Bi₂O₆SrTi [R3] | DFT (PBEsol) | bulk modulus 88 GPa
AlBiN₂Sc₄ [Amm2] | DFT (PBEsol) | density of states within about 0.4 eV of the Fermi level 0.496 states/eV per atom